Computed values

Ba3Zn2Sn2Pb2 (Cm) by PET-OMAD-S (machine-learned potential) → vt (polycrystal) 1.734 km/s, θD from the mean sound velocity 179.0 K
Sc2S2Te (Immm) by DFT (PBEsol) → vt (polycrystal) 2.883 km/s, θD from the mean sound velocity 329.7 K
LiAgCuTaTe4 (P222) by DFT (PBEsol) → vt (polycrystal) 1.143 km/s, θD from the mean sound velocity 122.7 K
Ti2WCr3 (P4/mmm) by DFT (r2SCAN) → vt (polycrystal) 2.813 km/s, θD from the mean sound velocity 386.2 K